DFT results

(100)-oriented PbO$_{2}$ surface (space group Pnma, No. 62), 16.3 Å slab; HSE06; calculated smallest direct gap: 0.855 eV
Pb$_{7}$Se$_{6}$Te (space group C2/m, No. 12); HISS; calculated smallest direct gap: 0.891 eV; hole mass (harmonic mean over directions): 0.131 m_e
In2Al2N3P (space group P3m1), (11-20) surface, 8.5 Å film; HSE06; calculated smallest direct gap: 0.991 eV
Cs$_{2}$TiClBr$_{5}$ (space group I4mm, No. 107); HISS+SOC; calculated smallest direct gap: 3.305 eV
Sn3PtS8 (space group P2/m), sheet, 1 layer; rev-vdW-DF2; calculated smallest direct gap: 1.522 eV
(10-10)-oriented MgS surface (space group P6$_{3}$mc, No. 186), 3.5 Å slab; HSE06@PBE; calculated smallest direct gap: 2.126 eV
ordered Ba$_{0.2}$Sr$_{0.8}$O (space group C2/m, No. 12); PBEsol; calculated smallest direct gap: 2.875 eV
(100)-oriented Sn$_{2}$HgS$_{3}$ surface (space group I4/mmm, No. 139), 3.9 Å slab; HSE06; calculated smallest direct gap: 2.315 eV